beta-diniobium nitride (P3̄1m, trigonal), dilute solid solution of molybdenum | r2SCAN meta-GGA | solution energy of Mo on the Nb site 0.62 eV | ΔH_sol(Mo on Nb site) at saturation 0.64 eV | misfit volume of substitutional molybdenum on the niobium sublattice -1.9 Å3 | solute–vacancy binding energy of Mo substituting for Nb 0.38 eV